Crystal  Symmetry  Functional  Electronic DOS in a window of about ±0.2 eV centered on the Fermi energy [states/eV per atom]
Y3TiSn2N2  P3m1  rev-vdW-DF2  0.470